Simulation summary

DFT-PBE gives HgZn4Se4Te [Imm2] (+2.4% biaxial strain in the (001) plane, other dimensions held) a calculated band gap of 0.3 eV.